Simulation summary

Calculations on C26H12Br4GaS14 (P21/m) (under biaxial strain of -1.6% in the (001) plane) with r2SCAN+D3(BJ) yield a longest Br bond length in the first coordination shell of 2.343 angstrom. With HSE06+D3, we obtain for C11H8BrN3O (P-1) (at 3 GPa) a longest Br bond length in the first coordination shell of 1.874 angstrom and a volume strain ε_V of -14.98 %. Calculations on WSBr4 (P-1) with HSE06+D3 yield a longest Br bond length in the first coordination shell of 2.462 angstrom. With r2SCAN+rVV10, we obtain for PdSBr (C2/m) (under biaxial strain of +1.5% in the (001) plane) a longest Br bond length in the first coordination shell of 2.505 angstrom and a strain along the (001) plane normal of -1.264 %. With HSE06+D3, we obtain for C4H5BrClN3 (P-1) (+3% biaxial strain in the (001) plane) a longest Br bond length in the first coordination shell of 1.869 angstrom and a strain along the (001) plane normal of -2.525 %. Calculations on C5H5BrNO4Re (P-1) (at 2 GPa) with rVV10 yield a longest Br bond length in the first coordination shell of 1.899 angstrom and a volume strain ε_V of -8.827 %. With rVV10, we obtain for UO2Br (Cmcm) ([100] axis strained uniaxially by +0.8%) a longest Br bond length in the first coordination shell of 3.061 angstrom and a strain averaged over the two transverse directions of -0.123 %. With HSE06+D3, we obtain for Br3F (Cmc21) (at 4 GPa) a longest Br bond length in the first coordination shell of 2.678 angstrom and a volume strain ε_V of -25.55 %. With HSE06+D3, we obtain for C4Br4S3 (P-1) (under biaxial strain of +1.5% in the (010) plane) a longest Br bond length in the first coordination shell of 2.206 angstrom. Calculations on MoBr4 (C2/m) ([001] axis strained uniaxially by -0.8%) with r2SCAN+rVV10 yield a longest Br bond length in the first coordination shell of 2.653 angstrom. Calculations on Br (Cmce) with HSE06+D3 yield a longest Br bond length in the first coordination shell of 2.303 angstrom. Calculations on OsKOBr4 (C2/m) ([001] axis strained uniaxially by -2.4%) with r2SCAN+D3(BJ) yield a longest Br bond length in the first coordination shell of 2.522 angstrom and a strain averaged over the two transverse directions of 0.555 %. With r2SCAN, we obtain for TlPbI2Br (Pmmm) a longest Br bond length in the first coordination shell of 2.874 angstrom. Calculations on GaHgBr4 (P-1) with HSE06+D3 yield a longest Br bond length in the first coordination shell of 2.636 angstrom. With r2SCAN, we obtain for orthorhombic PbCsBr3 (Pnma) a longest Br bond length in the first coordination shell of 3.237 angstrom. With r2SCAN+D3(BJ), we obtain for GaSeBr7 (Pc) (+1% uniaxial strain along [100]) a longest Br bond length in the first coordination shell of 2.353 angstrom. With HSE06+D3, we obtain for C16H4Br4N4 (P-1) (+3.6% biaxial strain in the (100) plane) a longest Br bond length in the first coordination shell of 1.874 angstrom and a strain along the (100) plane normal of -3.447 %. Calculations on C7H7BrN2S (P-1) (at 1 GPa) with HSE06+D3 yield a longest Br bond length in the first coordination shell of 1.885 angstrom and a volume strain ε_V of -7.502 %. Calculations on C10H4Br4N2 (Cc) (at 2 GPa) with r2SCAN+D3(BJ) yield a longest Br bond length in the first coordination shell of 1.899 angstrom and a volume strain ε_V of -11.63 %. Calculations on C14H10Br2 (P21/c) (at 1.5 GPa) with HSE06+D3 yield a longest Br bond length in the first coordination shell of 1.898 angstrom and a volume strain ε_V of -10.16 %.